Calculated properties

formula	case	method	remark	bond distance of the new Hf-O bond in the final state [Å]
β-Si3N4(0001) with 6.0 OH and 6.0 NH per nm²	reaction O-H* + HfCl4 → O-HfCl3* + HCl, 1.50 nm² cell	r²SCAN+rVV10	the slab has a lower form	2.02